A two-dimensional crystal of Bi$_5$SbS$_2$Te$_7$ in Cm (1-layer slab) was studied in r²SCAN+D3(BJ), where its hole mass (harmonic mean over directions) equals 0.567 m_e.

Within r2SCAN, Ba$_2$OHI in C2/m is found to have a hole mass (harmonic mean over directions) of 2.329 m_e.

Within optB86b-vdW, Mg$_6$SSe$_5$ in C2/m is found to have a hole mass (harmonic mean over directions) of 0.384 m_e.

Within HSE06, CaGa$_2$P$_2$O$_7$ in R32 is found to have a hole mass (harmonic mean over directions) of 1.806 m_e.

KPbF$_2$Br in Cmcm was studied in PBEsol, where its hole mass (harmonic mean over directions) equals 1.976 m_e, its shear modulus (Hill average) equals 9.30 GPa, its Young's modulus (Hill average) equals 25.01 GPa, its Poisson's ratio (Hill average) equals 0.344 and its longitudinal speed of sound in a polycrystal equals 2.680 km/s.

CoRhTe$_2$Br$_2$ in Pm was studied in r²SCAN+rVV10 (remark: doubtful), where its hole mass (harmonic mean over directions) equals 1.922 m_e.

KGeO6I in P312 was studied in PBEsol (remark: doubtful), where its hole mass (harmonic mean over directions) equals 5.255 m_e.

Within PBEsol, Rb$_3$AsS$_4$ in I$\bar{4}$3m is found to have a hole mass (harmonic mean over directions) of 1.808 m_e.

Within r²SCAN-L, MgHgO$_2$ in C2/c is found to have a hole mass (harmonic mean over directions) of 1.194 m_e.

Within BEEF-vdW, Mg4W3TeO16 in C2 (remark: doubtful) is found to have a hole mass (harmonic mean over directions) of 5.149 m_e.

CuTeSeCl in P21/c was studied in r²SCAN+D4, where its hole mass (harmonic mean over directions) equals 2.368 m_e.

Within LAK, KTl$_2$AgH$_4$ in Imm2 is found to have a hole mass (harmonic mean over directions) of 0.541 m_e and a median energy of the optical transitions of 3.959 eV.